Calculated properties

HSE06 gives La2Ge2S3OCl2 (Pm) an E$_{form}$ of -1.72 eV per atom.